Calculated properties

Formula & Space group & Functional & Remark & Mixing enthalpy with respect to C2/m Hf$_{2}$TiS$_{2}$Se$_{4}$ and C2/m Zr$_{2}$TiS$_{2}$Se$_{4}$ [meV atom⁻¹] \\
\hline
HfZr$_{3}$Ti$_{2}$S$_{4}$Se$_{8}$ & P1, triclinic & MACE-MPA-0 (machine-learned potential) & doubtful: it includes the strain energy of another functional's geometry & -0.564 \\